Simulation summary

PBEsol + Landauer transport run on H at the Σ3 (111)[1-10] symmetric tilt grain boundary in bcc W, interstitial, 1.44 solute atoms per nm² (remark: the same calculation in r2SCAN missed its lab check on pure metals' clean boundaries; may not be converged) finished: Δγ_GB (specific resistance change from the clean GB) = 0.020 fΩ m², ASR (area-specific resistance) = 1.44 fΩ m², average reflection probability R = 57.1 %, Landauer G/A = 0.3979 ×10¹⁵ S/m²